First-principles data

At the r2SCAN level, the nearest metal to an H on metal at an O vacancy holding two H (charge 0) in low-density non-crystalline InGaZnO4 (mass density 5.53 g/cm³) (remark: such values missed their lab check; a learned potential made the glass; some sites include a lasting rearrangement of the glass) shows a mean absolute ⁶⁷Zn quadrupolar coupling constant C_Q over 4 sites where that atom is Zn of 21.1 MHz, a 4-site minimum of the magnitude of C_Q = eQV_zz/h for Zn-67 where the atom in question is Zn of 6.4 MHz, a ⁶⁷Zn NMR quadrupolar coupling magnitude abs(C_Q), highest of 4 Zn sites of 46.4 MHz, a 1σ dispersion in the magnitude of C_Q (e²qQ/h) for ⁶⁷Zn over 4 zinc sites of 17.5 MHz, an average absolute value of e²qQ/h (C_Q) for ⁷¹Ga at 6 such sites occupied by gallium of 14.2 MHz and a minimum magnitude of C_Q(⁷¹Ga) over 6 such Ga sites of 7.2 MHz.